DFT results

Ag5CuInSn (Pmm2), 1 + 1 superlattice | DFT (LDA) | density of states within about 0.4 eV of the Fermi level 0.293 states/eV per atom
PrSbTe (P4/nmm) | DFT-PBEsol | density of states within about 0.4 eV of the Fermi level 2.123 states/eV per atom | spin polarisation near the Fermi level 88.12 % | largest spin moment on one atom 1.880 μB